Computed values

formula & symmetry & method & remark & magnetization M [μB per atom] \\
\hline
O7 V2 W1 & #8 & r²SCAN+U+rVV10 & - & 0.00 \\
Cu1 Sr1 Ti1 & #129 & r2SCAN & the magnetic order is undecided & 0.06 \\
Al1 Ga3 Ge4 Li4 & #115 & PBEsol & - & 0.00 \\
In2 S5 Si1 & #14 & r²SCAN+rVV10 & - & 0.00 \\
CaCr2O4 & Pmmn & r²SCAN+U & - & 0.00 \\
SnGe2Sb & P63/mmc & r²SCAN+rVV10 & - & 0.00 \\
As1 Ga2 Sb1 & #33 & r²SCAN+rVV10 & - & 0.00 \\
La1 Pd2 Ti4 & #141 & r2SCAN & - & 0.00 \\